DFT results

crystal & symmetry & case & functional & mean outward shift of the defect site's first shell of neighbours [Å] & largest shift of a host atom [Å] \\
\hline
Ag$_{2}$SbBS$_{4}$ & Pmn2$_{1}$ & neutral Sb vacancy, 32-atom host supercell & r²SCAN & -0.007 & 0.749 \\